First-principles data

Within r2SCAN meta-GGA, an O atom (bonded to 1 In, 1 Ga and 2 Zn; to 1 In, 1 Ga and 1 Zn without the defect; 3.75 Å from the defect) at interstitial H (charge +1; as a hydroxyl; nearest metals Zn at 2.2 Å, Zn at 2.4 Å, In at 2.5 Å, Ga at 2.7 Å and Ga at 2.8 Å) in amorphous InGaZnO4 (remark: such values missed their lab check; a learned potential made the glass) is found to have a ¹⁷O QCC (C_Q) of -2.91 MHz and an asymmetry parameter η of the electric field gradient tensor of 0.38. An O atom (bonded to 3 Ga; 3.22 Å from the defect) at interstitial H (charge +1; as a hydroxyl; nearest metals Ga at 2.3 Å, Ga at 2.4 Å, Ga at 2.5 Å, Ga at 2.7 Å and Ga at 3.1 Å) in amorphous Ga2O3 was studied in LAK on r2SCAN geometries (remark: such values missed their lab check; a learned potential made the glass), where its ¹⁷O QCC (C_Q) equals 6.74 MHz. An O atom (bonded to 2 In and 1 Ga at 1.87 to 2.10 Å) in amorphous 2:1:1 indium-gallium-zinc oxide (quenched sample no. 6, free of defects) was studied in LAK on r2SCAN geometries (remark: such values missed their lab check; a learned potential made the glass), where its ¹⁷O QCC (C_Q) equals 4.36 MHz. Within LAK on r2SCAN geometries, an O atom (bonded to 4 Zn at 1.89 to 1.98 Å) in amorphous ternary oxide containing indium and zinc in a mole ratio of 1 to 1 (quenched sample no. 1, free of defects) (remark: such values missed their lab check; a learned potential made the glass) is found to have a ¹⁷O QCC (C_Q) of 1.94 MHz. Within LAK on r2SCAN geometries, an O atom (bonded to 3 In and 1 Zn; 3.51 Å from the defect) at interstitial H (charge +1; as a hydroxyl; nearest metals In at 2.4 Å, In at 2.5 Å, In at 2.6 Å, Ga at 3.1 Å and In at 3.1 Å) in amorphous 3:1:1 indium-gallium-zinc oxide (remark: such values missed their lab check; a learned potential made the glass) is found to have a ¹⁷O QCC (C_Q) of 3.34 MHz. Within LAK on r2SCAN geometries, an O atom (bonded to 1 In, 1 Ga and 2 Zn; 3.18 Å from the defect) at an O vacancy holding one H (charge -1; as H on metal; the missing O was bonded to 1 Ga and 2 Zn; nearest metals Ga at 1.8 Å, Zn at 2.0 Å, Zn at 2.6 Å, Zn at 3.2 Å and Zn at 3.7 Å) in amorphous 1:1:2 indium-gallium-zinc oxide (remark: such values missed their lab check; a learned potential made the glass; it may ionize in a larger cell; metals trap two of the electrons, and in HSE06 such forms are almost never as stable as charge +1; includes a lasting rearrangement of the glass) is found to have a ¹⁷O QCC (C_Q) of 3.41 MHz. An O atom (bonded to 1 In and 3 Zn; 3.68 Å from the defect) at an O vacancy holding one H (charge -1; as H on metal; the missing O was bonded to 2 Ga and 1 Zn; nearest metals Ga at 1.8 Å, Zn at 1.9 Å, Ga at 2.7 Å, Ga at 3.1 Å and Ga at 3.4 Å) in amorphous 1:1:4 indium-gallium-zinc oxide was studied in LAK on r2SCAN geometries (remark: such values missed their lab check; a learned potential made the glass; it may ionize in a larger cell; metals trap two of the electrons, and in HSE06 such forms are almost never as stable as charge +1), where its ¹⁷O QCC (C_Q) equals 3.12 MHz. An O atom (bonded to 1 Ga and 2 Zn; 2.83 Å from the defect) at an O vacancy holding one H (charge +1; as H on metal; the missing O was bonded to 3 Ga; nearest metals Ga at 1.7 Å, Ga at 1.8 Å, Ga at 2.2 Å, Ga at 3.5 Å and Ga at 3.5 Å) in amorphous Ga-Zn oxide (Ga:Zn = 5:1) was studied in LAK on r2SCAN geometries (remark: such values missed their lab check; a learned potential made the glass), where its ¹⁷O QCC (C_Q) equals 4.34 MHz. An O atom (bonded to 3 Ga; 3.55 Å from the defect) at interstitial H (charge -1; as a hydroxyl; nearest metals Ga at 2.5 Å, Ga at 2.5 Å, Ga at 2.7 Å, Ga at 3.0 Å and Ga at 3.1 Å) in amorphous In-Ga oxide (In:Ga = 1:5) was studied in HSE06 on r2SCAN geometries (remark: such values missed their lab check; a learned potential made the glass; metals trap two of the electrons, and in HSE06 such forms are almost never as stable as charge +1; includes a lasting rearrangement of the glass), where its ¹⁷O QCC (C_Q) equals 6.88 MHz. An O atom (bonded to 1 In, 1 Ga and 1 Zn; 2.94 Å from the defect) at interstitial H (charge -1; as H on metal; nearest metals Zn at 1.6 Å, In at 2.0 Å, Zn at 3.0 Å, Ga at 3.1 Å and Zn at 3.2 Å) in amorphous 5:1:6 indium-gallium-zinc oxide was studied in LAK on r2SCAN geometries (remark: such values missed their lab check; a learned potential made the glass; usually not the lowest form at this charge), where its ¹⁷O QCC (C_Q) equals 4.46 MHz. Within r2SCAN meta-GGA, an O atom (bonded to 3 In; 2.70 Å from the defect) at interstitial H (charge -1; as H on metal; nearest metals In at 1.8 Å, In at 2.2 Å, In at 2.8 Å, In at 3.4 Å and In at 3.5 Å) in amorphous In2O3 (remark: such values missed their lab check; a learned potential made the glass; usually not the lowest form at this charge) is found to have a ¹⁷O QCC (C_Q) of 3.92 MHz and an asymmetry parameter η of the electric field gradient tensor of 0.58. An O atom (bonded to 4 Zn; 3.21 Å from the defect) at an O vacancy (charge +2; the missing O was bonded to 4 Zn; nearest metals Zn at 2.4 Å, Zn at 2.5 Å, Zn at 2.5 Å, Zn at 2.7 Å and Zn at 3.6 Å) in amorphous ternary oxide containing gallium and zinc in a mole ratio of 1 to 5 was studied in HSE06 on r2SCAN geometries (remark: such values missed their lab check; a learned potential made the glass), where its ¹⁷O QCC (C_Q) equals -2.56 MHz.